Simulation summary

Compound & Space group & System & Functional & Computed smallest valence-to-conduction band gap at the same k-point [eV] & experiment \\
\hline
berndtite (tin disulfide) & No. 164 & -3% equibiaxial strain in (0001), other strain components zero & PBE+D3(BJ) & 1.892 & unstrained SnS2 (CdI2 type, P-3m1): smallest direct gap = 2.88 eV (single crystal, forbidden direct transitions, optical absorption) \\